Calculated properties

α-quartz SiO2(0001) with a geminal silanol density of 9.7 nm⁻², C atom (bonded to 3 H and Al; one of 3 alike) of intact adsorbed AlMe3, surface coverage 0.70 nm⁻² / HSE06 ΔSCF on r²SCAN+rVV10 geometries (remark: its lab check passed, but had no case like this) / C 1s binding energy (referenced to the vacuum level of the adsorbate-free surface, calibrated to one measured line) 288.32 eV